Relaxed structures from a DFT study of the aqueous cleavage of the Si-O bond of Si(OH)2F-OSi(OH)3 (a cluster model of SiO2) by H3PO4; 1 further explicit water

They can include metastable forms and fragments. Learned potentials proposed many of the starting structures.

The reactants' complex (1 F, 10 H, 11 O, 1 P and 2 Si atoms, singlet), relaxed in B3LYP-D4 in a continuum of water:
25
pbc="F F F"
O -3 0.186 2.057
Si -1.786 -0.22 1.059
O -1.579 0.99 -0.031
O -2.147 -1.586 0.255
O -0.39 -0.393 1.907
Si 1.206 -0.614 1.737
O 1.833 0.551 0.779
O 1.617 -2.072 1.17
F 1.846 -0.52 3.199
O 0.909 -1.286 -3.613
P 0.578 -0.756 -2.171
O 1.926 -0.027 -1.84
O -0.559 0.305 -2.389
O 0.204 -1.784 -1.158
O 0.35 2.78 0.593
H -3.257 -0.406 2.78
H -0.978 1.742 0.214
H -1.428 -1.881 -0.35
H 1.38 1.439 0.76
H 1.24 -2.249 0.277
H 0.184 -1.745 -4.074
H 2.015 0.224 -0.876
H -1.018 0.599 -1.544
H 0.601 3.384 -0.125
H 0.252 3.338 1.382

The products' complex (1 F, 10 H, 11 O, 1 P and 2 Si atoms, singlet), relaxed in B3LYP-D4 in a continuum of water:
25
pbc="F F F"
O -0.058 1.208 2.459
Si -1.193 0.156 1.883
O -2.147 0.78 0.73
O -2.231 -0.299 3.056
O -0.251 -1.051 1.301
Si 2.445 0.559 -0.057
O 1.959 1.856 0.765
O 2.372 -0.837 0.746
F 3.967 0.785 -0.477
O 0.756 1.369 -3.548
P 0.279 0.661 -2.224
O -0.208 -0.747 -2.689
O -0.699 1.432 -1.422
O 1.653 0.445 -1.498
O -1.199 -2.342 -0.872
H -0.343 1.937 3.033
H -1.684 1.034 -0.111
H -1.882 -0.684 3.874
H 1.246 1.733 1.443
H 1.463 -1.075 1.064
H 0.042 1.667 -4.139
H -0.614 -1.352 -1.987
H -0.895 -3.258 -0.988
H -0.61 -1.59 0.549
H -2.17 -2.387 -0.89

An intermediate (1 F, 10 H, 11 O, 1 P and 2 Si atoms, singlet), relaxed in B3LYP-D4 in a continuum of water:
25
pbc="F F F"
O 2.32 -0.874 -1.177
Si 2.255 -0.76 0.451
O 3.521 -1.577 1.077
O 2.494 0.83 0.825
O 0.872 -1.362 1.063
Si -0.734 -0.947 0.913
O -1.651 -1.539 -0.379
O -1.364 0.207 1.952
F -1.229 -2.225 1.899
O -1.125 2.517 0.771
P -0.469 1.869 -0.512
O -0.253 0.383 -0.211
O 0.958 2.517 -0.682
O -1.282 2.109 -1.745
O -2.328 -0.134 -2.381
H 1.558 -0.537 -1.674
H 3.475 -2.542 1.143
H 2.535 1.092 1.759
H -2.159 -2.346 -0.202
H -1.797 -0.12 2.753
H -1.331 1.799 1.439
H -1.926 0.808 -2.198
H 1.634 2.068 -0.104
H -2.054 -0.753 -1.586
H -1.92 -0.484 -3.194

An intermediate (1 F, 10 H, 11 O, 1 P and 2 Si atoms, singlet), relaxed in B3LYP-D4 in a continuum of water:
25
pbc="F F F"
O 2.871 0.091 -0.055
Si 2.034 1.185 0.82
O 1.568 0.396 2.203
O 3.013 2.443 1.156
O 0.778 1.838 0.027
Si -0.625 1.278 -0.663
O -0.617 0.623 -2.199
O -1.978 1.136 0.318
F -1.071 2.809 -1.206
O 0.396 -1.986 1.807
P -0.653 -1.587 0.724
O -1.986 -1.176 1.43
O -0.868 -2.85 -0.132
O -0.145 -0.428 -0.104
O -1.17 -2.088 -2.518
H 2.397 -0.688 -0.384
H 1.109 0.9 2.894
H 3.833 2.288 1.648
H -0.85 1.244 -2.906
H -2.59 1.887 0.325
H 0.893 -1.181 2.14
H -2.228 -0.236 1.143
H -1.04 -2.61 -1.144
H -0.993 -1.114 -2.477
H -2.078 -2.176 -2.848

An intermediate (1 F, 10 H, 11 O, 1 P and 2 Si atoms, singlet), relaxed in B3LYP-D4 in a continuum of water:
25
pbc="F F F"
O -1.851 1.925 -0.441
Si -1.998 0.376 -0.869
O -3.201 -0.302 -0.007
O -2.321 0.166 -2.449
O -0.575 -0.431 -0.457
Si 1.228 -0.249 -1.184
O 1.222 -1.897 -1.188
O 0.471 0.698 -2.305
F 2.755 -0.084 -1.844
O 2.516 2.018 2.054
P 1.235 1.285 1.499
O 0.874 0.249 2.621
O 0.197 2.299 1.204
O 1.698 0.462 0.261
O -0.559 -1.825 1.745
H -1.108 2.144 0.185
H -3.533 -1.178 -0.257
H -1.572 0.364 -3.038
H 2.054 -2.299 -1.48
H 1.044 1.106 -2.97
H 3.254 1.444 2.324
H 0.321 -0.541 2.352
H -1.419 -1.979 2.172
H -0.102 -2.683 1.743
H -0.631 -1.066 0.326
